DFT results

According to optB86b-vdW, monoclinic Pb6S3SeTe2 (#12) has a theoretical Eg of 0.50 eV. At the DFT-PBEsol level, tetragonal As4In5P (#119) (ε_biax = +1.2% in the (001) plane) shows a strain-induced change in total energy of 1.776 meV per atom and an average of the two in-plane principal stresses (tension taken as positive) of 0.863 GPa.